Calculated properties

r²SCAN on r²SCAN+rVV10 geometries gives an F atom (in F5Mo; bonded to Mo; one of 5 alike) of reacted MoF6 (split into CH3F5Mo (with CH3 from the slab, with no bond to the surface) and F (on Si)) on amorphous SiO2 with 2.1 OSiMe3 and 2.1 OH per nm² (coverage 0.69 per nm²) (remark: one small patch, and a learned potential made the glass; the surface is metastable, as it has a lower form; other products may be lower; less sure, as electrons probably drifted into a level that the hole pulls down) a Bader charge of F with the core hole (hole charge included) of 0.06 e and a screening electrons gained by the adsorbate with the core hole (Bader count, which overstates charge transfer) of 0.28.
r2SCAN meta-GGA gives an In atom (neighbours O at 2.09, 2.09, 2.13, 2.13 and 2.38 Å; nearest metal Ga at 3.03 Å; 2.26 Å from the defect) at an O vacancy (charge +1; the missing O was bonded to 3 In and 1 Ga; nearest metals In at 1.9 Å, In at 2.3 Å, In at 2.5 Å, Ga at 2.8 Å and In at 3.8 Å) in amorphous oxide with a metal composition of In:Ga:Zn = 3:2:1 (remark: not checked against measurements; a learned potential made the glass; it may ionize in a larger cell; this method's Ga and In couplings were 30 to 70% too small in two measured radicals; the isotropic part lacks core polarization; this form is never the stable one in HSE06) an a$_{iso}$(¹¹⁵In) of 565 MHz, a ¹¹⁵In A-tensor principal value (smallest by absolute value) of 549 MHz, a principal value of A(¹¹⁵In) with the second-largest magnitude of 550 MHz and a ¹¹⁵In hyperfine coupling tensor principal component (largest in magnitude) of 597 MHz.
r²SCAN+rVV10 gives H⁺ attached to O at the 180° (010) DW in polar o-phase HfO$_2$ (Pca2_1) (with the tetragonal pattern reversed and the polar layers in register, which is locally Pbca, charge +1, defect at (0.25, 0.25, 0.25) of the non-polar parent's cell, 4-fold O site, one defect per 53 Å² of wall) (remark: not checked against measurements; the proton changes its anion as the wall passes; uncorrected for its images' field, which can attract the wall) an unsigned energy difference of the defect between the two domains of 0.000 eV.
r²SCAN + transition-state theory with r²SCAN vibrations gives Mo$_3$Al$_8$ in #12 (0.2 at.% excess Mo, cell with β = 101°) (remark: this method missed its lab check on diffusion in compounds; a lower path may exist) an Arrhenius activation energy of the c-axis mass-transport diffusion coefficient of Al (not the tracer coefficient) at 300 °C of 2.77 eV, a log₁₀ of the c-axis Al diffusivity for net mass transport (not the tracer diffusivity) in cm²/s at 100 °C of -40.4, a log₁₀ of the c-axis Al diffusivity for net mass transport (not the tracer diffusivity) in cm²/s at 300 °C of -27.3, a log₁₀ of the c-axis Al diffusivity for net mass transport (not the tracer diffusivity) in cm²/s at 400 °C of -23.7, an Arrhenius pre-exponential term for net Al transport diffusivity along [001], not tracer diffusivity of 0.001 cm²/s and a V$_a$ of D_Al parallel to the c-axis (net-transport diffusivity, not tracer) of 0.70 atomic volumes.
r²SCAN+rVV10 predicts that the reaction O-[C5H13O2Si]* + MoO2Cl2 → O-MoOCl2(O[C5H13O2Si])* at a full inhibitor layer of trimethoxy(propyl)silane (bound by Si(nPr)(OMe)3 + H* → SiC5H13O2* + CH4O; 2.0 per nm²) on amorphous TiO$_2$ film surface with an areal OH density of 4.1/nm² (1.46 nm² cell) (remark: an unconfirmed saddle; one patch of a glass that a learned potential made) has a Bader partial charge on the reacting Si atom in the transition-state structure of 3.18 e and a Bader partial charge on the reacting Mo atom in the transition-state structure of 2.55 e.
scalar-relativistic Hartree-Fock gives the F–V pair (neutral atoms, isolated) (lowest electronic state found, relative to the separate atoms) (remark: not checked against measurements) an E$_{int}$ at R = 0.125 Å of 10257.6 eV, an E$_{int}$ at R = 0.15 Å of 7475.5 eV, an E$_{int}$ at R = 0.2 Å of 4293.0 eV, an E$_{int}$ at R = 0.25 Å of 2666.3 eV, an E$_{int}$ at R = 0.3 Å of 1771.8 eV and an E$_{int}$ at R = 0.35 Å of 1245.0 eV.
r2SCAN meta-GGA predicts that Ag on Hf's site in monoclinic HfO2 in P21/c (charge -3) has a q$_{Bader}$(Hf) averaged over 3 atoms 3.4 Å from the defect center of 2.64 e, a q$_{Bader}$(Hf) averaged over 2 atoms 3.5 Å from the defect center of 2.63 e, a Bader charge of one O atom 3.6 Å from the defect center of -1.29 e, a Bader charge of one Hf atom 3.9 Å from the defect center of 2.60 e and a Bader charge of one O atom 4.6 Å from the defect center of -1.36 e.
RPBE//rev-vdW-DF2 predicts that NH$_2$NH on Ir(111) (remark: the same calculation in rev-vdW-DF2 missed its lab check) has a formation energy ΔE$_f$ with respect to gaseous NH$_3$ and H$_2$ of 1.41 eV.
HSE06 hybrid DFT predicts that the V$_{\mathrm{O}}$–V$_{\mathrm{Ti}}$ pair in tetragonal TiSrO$_3$ (charge -1, spin 1/2, on the O site with 4 Sr and 2 Ti at a mean 2.49 Å, about C1 symmetry, nucleus: O with 2 Ti at 1.88 to 2.08 Å and 2 Sr at 2.74 to 2.75 Å, 2.32 Å from the atom with the most spin) (remark: this charge is never the stable one; some of the distortion may be the host's own) has a p-orbital spin population in the atom's PAW sphere of 0.210 electrons.
r²SCAN-D4//ωB97X-D3(BJ) predicts that the electron-induced loss of a singly charged bromine cation from gas-phase AlClBr leaving neutral AlCl and 2 free electrons (remark: not checked against measurements) has a 0 K thermochemical limit for the reaction of 14.51 eV.
HSE06-D3(BJ) on r²SCAN+rVV10 geometries predicts that one H2O molecule on free-standing pristine monolayer InSe (remark: r2SCAN+rVV10 missed its lab check on the few such cases measured; an electronic state is unsure) has a potential energy at the intrapore minimum (free-gas limit taken as zero) of 1.00 eV.
CCSD(T)//PBE0-D3(BJ) gives the gas-phase reaction WCl5(C2H4) → WCl5 + C2H4 (remark: spin-orbit coupling is treated only roughly) a DH_298 (bond dissociation enthalpy) of 29.4 kJ mol⁻¹.
transition-state theory on r²SCAN+rVV10 gives the reaction Si-OH + H2 → Si-H + H2O of one molecule with one Si-OH bond in amorphous SiO$_2$ containing one OH for every six silicon atoms (simulated as Si$_{36}$O$_{75}$H$_6$) (at one 1.62 Å bond picked as typical, with the attacked Si bonded to 4 O, and the leaving O to 1 H and 1 Si at an angle of 116° to the bond) (remark: not checked against measurements; the glass is a bond-switching model; may be several orders of magnitude too high; no tunnelling or back reaction) a log10 of the rate constant in s⁻¹ from the pre-reaction complex at 25 °C of -24.4 and a log10 of the reaction rate per bond in s⁻¹ at 25 °C, in equilibrium with the gas at 1 bar of -33.0.
rev-vdW-DF2//r²SCAN+rVV10 predicts that the reaction [C5H7O2]* + Hf(NMe2)4 → NMe2* + [C5H7O2]Hf(NMe2)3* (Hf(NMe2)4 = tetrakis(dimethylamido)hafnium) at a full inhibitor layer of acetylacetone (enol) (bound by Hacac → C5H7O2* + ½ H2; 2.7 per nm²) on clean Co(0001) surface (1.47 nm² cell) (remark: not checked against measurements; a higher saddle may lie on the way; an unconfirmed saddle) has a transition-state energy relative to the separated reactants of 2.06 eV and a barrier height measured from the adsorbed state of 2.68 eV.
PBE0-D3(BJ)//ωB97X-D3(BJ) predicts that the gas-phase dissociation HfCl3(NEt2) → HfCl3 + NEt2 (remark: not checked against measurements) has a bond dissociation energy (BDE) at 0 K of 4.11 eV.
transition-state theory on rev-vdW-DF2//r²SCAN+rVV10 gives the reaction [CHO2]* + Ru(tmm)(CO)3 → [CHO2]Ru(tmm)(CO)2* + CO (Ru(tmm)(CO)3 = tricarbonyl(trimethylenemethane)ruthenium) at a full inhibitor layer of HCOOH (bound by HCOOH + NH2* → CHO2* + NH3; 4.3 per nm²), less one molecule per cell, on a-Si$_3$N$_4$ with an areal density of 4.3 per nm² for NH$_2$ and 4.3 per nm² for NH (1.16 nm² cell, gas at 10 Pa) (remark: not checked against measurements; its edge-sharing tetrahedra may be unusually reactive; one patch of a glass that a learned potential made; the slab has a lower form; with estimated vibrations) a log10 of net reaction events per site per second at 150 °C, disregarding competing reactions of -13.8, a log10 of net reaction events per site per second at 250 °C, disregarding competing reactions of -11.2 and a log10 of net reaction events per site per second at 350 °C, disregarding competing reactions of -9.4.
r2SCAN meta-GGA gives a free-standing 1.35 nm thick (110) film of Rh in Fm-3m (10 atomic layers) (remark: this method missed its lab check on elements' work functions; magnetic here, unlike the bulk, perhaps spuriously) a work function of 4.64 eV.
HSE06 on r²SCAN geometries predicts that an O atom (bonded to 2 Ga and 1 Zn; 3.39 Å from the defect) at an O vacancy holding two H (charge +2; as one H on metal and a hydroxyl; the missing O was bonded to 3 In and 1 Zn; nearest metals In at 2.0 Å, In at 2.3 Å, In at 2.4 Å, Zn at 2.4 Å and Zn at 3.0 Å) in InGaZnO$_4$ (amorphous) (remark: such values missed their lab check; a learned potential made the glass) has a NQCC C_Q for ¹⁷O of 4.76 MHz.
a collision-limit estimate on PBE0-D3(BJ) predicts that the gas-phase reaction ZrI(OMe)3 → ZrI(OMe)2 + OMe (remark: not checked against measurements) has a log10 k$_∞$ (s⁻¹), upper bound, 200 °C of -31.0, a log10 k$_∞$ (s⁻¹), upper bound, 300 °C of -22.1 and a log10 k$_∞$ (s⁻¹), upper bound, 400 °C of -15.9.
DFT (PBEsol) predicts that the Se$_{\mathrm{As}}$ defect in cubic InAs in #216 (charge +1) has an interatomic separation r(Se-In) for the 4 In atoms closest to Se of 2.76 Å.
optB88-vdW//r²SCAN+rVV10 gives the reaction [C5H4N]* + Ru(EtCp)2 → EtCp* + [C5H4N]Ru(EtCp)* (Ru(EtCp)2 = bis(ethylcyclopentadienyl)ruthenium) at a full inhibitor layer of pyridine (bound by pyridine → C5H4N* + ½ H2; 4.7 per nm²), less one molecule per cell, on clean W(110) surface (1.48 nm² cell) (remark: not checked against measurements; from a constrained structure, not a true saddle) a transition-state energy relative to the separated reactants of 2.84 eV and a barrier height measured from the adsorbed state of 4.01 eV.
DFT (PBEsol) gives the band of the umbrella of CH3 bonded to N (6 modes per cell) at the reacting site after the step O-H* + Hf(NMe2)4 → O-Hf(NMe2)3* + HNMe2 on (2×1)-reconstructed Ge(100) surface with each dimer capped by one OH and one H and all OH on the same side of the row (1.3 nm² cell) (remark: the product may have lower forms) an intensity-weighted ⟨ν̃_harm⟩ of 1380 1/cm.
rev-vdW-DF2 predicts that the reaction CCHC(C)O* → CCC(C)O* + H* on Mo(321) (remark: not checked against measurements) has a reaction energy for separately adsorbed reactants and products of 0.05 eV.
r²SCAN + T-matrix and Boltzmann transport predicts that the Zn$_{\mathrm{Ge}}$ defect in zinc-blende Ge$_{0.5}$Si$_{0.5}$ in #216 (ordered model, charge -2, no free-carrier scattering, 1e20 defects/cm³) (remark: this method missed its lab check on dopants that give free carriers; the real, disordered material conducts heat much less well) has an average phonon-defect relaxation rate 1/τ at 0.5 THz, force-constant change only of 0.0053 ns⁻¹, an average phonon-defect relaxation rate 1/τ at 1 THz, force-constant change only of 0.085 ns⁻¹, an average phonon-defect relaxation rate 1/τ at 1.5 THz, force-constant change only of 0.48 ns⁻¹, an average phonon-defect relaxation rate 1/τ at 2 THz, force-constant change only of 2.5 ns⁻¹, an average phonon-defect relaxation rate 1/τ at 3 THz, force-constant change only of 46 ns⁻¹ and an average phonon-defect relaxation rate 1/τ at 4 THz, force-constant change only of 34 ns⁻¹.